First-principles data

- monoclinic HfO2 (P21/c), Be on Hf's site, charge -2: DFT (r2SCAN) (remark: such values missed their lab check, which had only other elements; the frozen core may make Hf's shifts 10 to 20% too large) initial-state Hf 4f core-level binding energy shift relative to the pristine crystal for an atom 3.8 Å from the defect center -0.56 eV